Simulation summary

Formula & Space group & Case & Functional & Remark & Result \\
\hline
the aqueous cleavage of the Si-O bond of Si(OSiH3)F2-OSiH3 (a cluster model of SiO2) by H3PO4 & - & no further explicit waters, etchant at 1 mol/L, associative path & ωB97M-V/SMD//B3LYP-D4 & this method missed its lab check; the change with temperature is unreliable & ΔG‡ at 80 °C (maximum rise in G from the reactants or any prior minimum) 73.8 kJ/mol; log10 of the per-bond transition state theory rate in s⁻¹ at 80 °C in 1 M etchant 2.0; ΔG‡ at 160 °C (maximum rise in G from the reactants or any prior minimum) 89.5 kJ/mol; log10 of the per-bond transition state theory rate in s⁻¹ at 160 °C in 1 M etchant 2.2 \\
reaction Hf(N(CH3)2)2Cp(NH)* → Hf(HN(CH3)2)(N(CH3)2)CpN* on Hf/N-terminated HfN(100) & - & - & RPBE//rev-vdW-DF2 & the barrier may be far too high, as the path may not begin at the reactant's lowest pose; further bonds break past the saddle & transition-state energy relative to the adsorbed reactant 1.97 eV \\
orthorhombic ZrSi$_2$ & #63 & Cd$_{Zr}$ & r²SCAN & not checked against measurements & solution energy of Cd relative to bulk Cd and bulk Zr 4.76 eV \\
saddle point for O migration into the Ru(10$\bar{1}$0) surface & - & the most weakly bound atom of an adsorbed layer of 10.1 O atoms/nm² (7 per cell), with the others left on the surface, between its most stable site up to 2.15 Å deep and that 2.15 to 4.3 Å deep & rev-vdW-DF2 & the saddle leads to a state with another adatom moved & Δz of O from the topmost clean-surface atoms (positive outward) -2.10 Å; nearest-neighbor O–Ru distance 1.84 Å; shortest distance from this oxygen atom to another oxygen atom of the layer 3.48 Å; Bader effective charge of O -0.91 e \\
pair of In$_2$S$_3$ monolayers isostructural with α-In$_2$Se$_3$ and stacked as AbBcA (lower, fourfold side down) and BaCcB (upper, fourfold side up) & - & under a vertical pressure of 2 GPa, sites lettered from the bottom, anions in capitals & DFT-LDA & not checked against measurements; a layer's own planes slip at some shifts, so it may keep its form only by symmetry & calculated energy band gap 0.7 eV \\
bixbyite In$_2$O$_3$ & #206 & Ti$_{In}$–Zn$_{In}$ complex, charge +1, spin 1/2, on the In site with 6 O at a mean 2.19 Å and the In site with 6 O at a mean 2.19 Å, about C1 symmetry, nucleus: In with 6 O at 2.12 to 2.26 Å, 2.26 Å from the atom with the most spin & DD-PBE0 on HSE06 geometries & a lower, rearranged state exists; the isotropic part lacks core polarization & indium-115 isotropic HFC constant -56.2 MHz; ¹¹⁵In anisotropic HF coupling A$_{aniso}$ (A∥ = A$_{iso}$ + 2A_aniso) -2.21 MHz \\
isolated S adatom on single-layer WS$_2$ & - & - & transition-state theory on r2SCAN+rVV10 & this method missed its lab check on barriers; assumes that the spin changes freely along the path & per-path rate constant for hopping in the lowest-barrier direction at 25 °C 7.8e-13 s⁻¹; per-path rate constant for hopping in the lowest-barrier direction at 100 °C 1.1e-07 s⁻¹; per-path rate constant for hopping in the lowest-barrier direction at 250 °C 0.085 s⁻¹; per-path rate constant for hopping in the lowest-barrier direction at 400 °C 160 s⁻¹ \\
quartz-type GeO$_2$ & - & Va$_{Ge}$–H$_{i}$ complex, charge 0, C1 symmetry & HSE06 at r2SCAN's lattice & - & d(H–O) at the defect 0.966 Å; H···O distance from the defect H atom to the nearest acceptor it points toward 1.986 Å; oxygen–oxygen bond distance in the defect centre 1.441 Å \\
Nb on Ru's site in amorphous Ru46W28N26 & - & mean over sites & RPBE on r2SCAN geometries & not checked against measurements; a learned potential made the glass; only 1 site gave a value; sites were chosen for an easy hop of the host's atom & attractive interaction energy with a neighbouring Ru vacancy (negative if repulsive) 0.23 eV; activation energy offset from ruthenium self-diffusion by vacancy hopping (migration energy difference minus vacancy binding energy) -1.14 eV \\
amorphous indium gallium oxide with an atomic In:Ga ratio of 1:5 & - & O atom (bonded to 1 In and 2 Ga; 2.69 Å from the defect) at an O vacancy with one H 3.0 Å away (charge -1; as H on metal; the missing O was bonded to 3 Ga; the metals nearest to the vacant site are Ga at 1.4 Å, Ga at 1.7 Å, Ga at 2.2 Å, Ga at 3.5 Å and Ga at 3.5 Å) & LAK on r2SCAN geometries & such values missed their lab check; a learned potential made the glass; metals trap two of the electrons, and in HSE06 such forms are almost never as stable as charge +1; includes a lasting rearrangement of the glass & ¹⁷O NMR quadrupolar coupling parameter C_Q 5.56 MHz \\
zinc-blende InP & - & Be$_{In}$–Sn$_{In}$ complex, in its lowest form at each charge & DD-r2SCAN & - & Ω$_{rel}$ at q = 0 -24.2 Å3; biaxial strain coefficient of the defect formation energy ((001) plane, tensile positive), lowest value over all orientations, charge state 0 96 meV/%; maximum dE_f/dε over defect orientations for biaxial tensile strain in the (001) plane, charge state 0 102 meV/%; dE_f/dε for uniaxial stress ∥ [110] (ε > 0 in tension, q = 0, min. over orientations) 47 meV/%; highest slope of formation energy vs. tensile strain among defect orientations, uniaxial stress along [110], charge 0 50 meV/% \\
zinc-blende AlAs & F-43m & Si on Al's site next to Si on Al's site, in its lowest form at each charge & HSE & not checked against measurements & change in defect formation energy at -1.5% volumetric strain under hydrostatic deformation, charge state 0 -44 meV; change in defect formation energy at +1.5% volumetric strain under hydrostatic deformation, charge state 0 38 meV; formation energy relative to the unstrained crystal at -2% biaxial strain in the (001) plane, most stable orientation, defect charge 0 -82 meV; formation energy relative to the unstrained crystal at +2% biaxial strain in the (001) plane, most stable orientation, defect charge 0 16 meV; change in defect formation energy at -1% strain under uniaxial stress along [110] for charge state 0, most favorable orientation -37 meV; change in defect formation energy at +1% strain under uniaxial stress along [110] for charge state 0, most favorable orientation -23 meV \\
polar o-HfO$_2$ co-doped on the cation sublattice with Sc (6.25%) and V (6.25%) & - & stress-free, one quasi-random Hf28Sc2V2O64 cell, uniform polarization reversal with the polar and spacer layers swapping roles & HSE06 on r2SCAN+rVV10 geometries & another path to the same state is lower & calculated energy band gap (at the transition state) 3.6 eV \\
transition state in the aqueous cleavage of the Si-H bond of Si(SiH3)3-H (a cluster model of silicon) by HF & - & no further explicit waters, etchant at 1 mol/L, direct path with no adduct; at this point: Si-F forms, Si-H breaks and H transfer & B3LYP-D4/C-PCM & - & Si–H distance to the leaving group 1.730 Å; magnitude of the imaginary wavenumber 745 cm⁻¹; forming Si–F bond distance 2.169 Å; entering group–reaction centre–leaving group angle 69 degrees \\
bare tetragonal SrTiO3(001), SrO-ended & - & ordered monolayer of the amine C8H19N (R-NH2 → RNH2*, R = octyl), 4.95 molecules per nm², 3 per cell & rev-vdW-DF2 & not checked against measurements & monolayer formation energy per molecule from the uncoated substrate and the vapor (negative values favorable) -1.32 eV; reaction energy per unit area relative to the uncoated surface and gas-phase molecules (negative = favorable) -6.5 eV/nm² \\
CCO on CHC-precovered Rh(111) (3.0 CHC/nm²) & - & 1.01 nm² cell & rev-vdW-DF2 & - & q$_{Bader}$(ads) -0.43 e; Δφ on adsorption 0.30 eV; highest harmonic wavenumber of the adsorbate 1867 cm⁻¹ \\
cubic Sc2O3 & Ia-3 & Zr on Sc's site next to interstitial H, charge 0, C1 symmetry, atom: the defect's H, with 1 Zr, 3 Sc and 6 O as neighbours & r²SCAN & - & Einstein frequency along the stiffest axis (all other atoms fixed) 1397 cm⁻¹; single-atom vibrational frequency along the axis of intermediate stiffness with all other atoms frozen 1261 cm⁻¹; lowest vibrational wavenumber from the single-atom partial Hessian (all other atoms frozen) 831 cm⁻¹ \\
a-SiO$_2$ with 4.1 surface OH sites per nm² & - & band of the O-H stretch of weakly hydrogen-bonded OH bonded to Hf and Si (one mode per cell) at the reacting site before the step (O)2HfCl2* + H2O → (O)2HfCl(OH)* + HCl (earlier: HfCl4 binds at O-H and loses Cl as HCl, then the grafted group loses Cl as HCl to another O-H), 1.5 nm² cell & GGA-PBEsol & such values missed their lab check in r2SCAN+rVV10; one small patch, and a learned potential made the glass & vibrational frequency in the harmonic approximation 3453 cm⁻¹ \\
Si(100)-(2×1), with one OH and one H on each dimer, and every OH on the same side of the row & - & band of the bend of SiH bonded to three Si (4 modes per cell) at the reacting site after the step O-H* + O-MoO2Cl* → (O)2MoO2* + HCl (earlier: MoO2Cl2 binds at O-H and loses Cl as HCl), 1.2 nm² cell & GGA-PBEsol & not checked against measurements; the product may have lower forms & surface-normal component of the infrared intensity per cell 0.6 km/mol \\
amorphous indium zinc oxide with an atomic In:Zn ratio of 1:2 & - & O atom (bonded to 2 In and 2 Zn at 1.99 to 2.34 Å), defect-free, quenched sample 7 & r²SCAN & such values missed their lab check; a learned potential made the glass & ¹⁷O NMR quadrupolar coupling parameter C_Q 3.60 MHz; EFG tensor asymmetry 0.16 \\
hexagonal La2O3 & P-3m1 & F on O's site next to a vacancy of La, charge -3, spin 1/2, on the O site with 4 La at a mean 2.39 Å, about Cs symmetry, nucleus: La with 7 O at 2.32 to 2.72 Å, 6.75 Å from the atom with the most spin & PBEsol on HSE06 geometries & hardly checked against measurements for such a metal; the orbital term is left out, and may be large; the isotropic part lacks core polarization & A$_{iso}$(¹³⁹La) 18.0 MHz; anisotropic ¹³⁹La hyperfine coupling constant b (A∥ = a + 2b) -0.34 MHz \\
N$_2$O adsorbate on the Mo(110) slab with a pre-existing adlayer of 2.3 Cp rings/nm² & - & 1.75 nm² cell & RPBE//rev-vdW-DF2 & the same calculation in rev-vdW-DF2 missed its lab check on clean surfaces; an adsorbed state may be short-lived; it may split as it lands & adsorption energy E$_{ads}$ (negative = bound) -1.96 eV \\
forward step from cyclo[CH$_2$CHCHCH$_2$CHCHCHCH]* to cyclo[CCH$_2$CHCHCHCHCH$_2$CH]* + H* on the Al/Cu-terminated (101) surface of θ-CuAl$_2$ & - & - & harmonic transition-state theory on RPBE//rev-vdW-DF2 & the surface itself rearranges & log10 of the reverse rate coefficient in s⁻¹ per surface site at 300 °C, for unit coverages of the reacting species 3.2 \\
the gas-phase ion-pair formation e⁻ + InCl2(iPr-amd) → InCl(iPr-amd)⁺ + Cl⁻ + e⁻ & - & iPr-amd: N,N'-diisopropylacetamidinato & PBE0-D3(BJ)//ωB97X-D3(BJ) & not checked against measurements & thermodynamic threshold (T = 0 K) 6.70 eV \\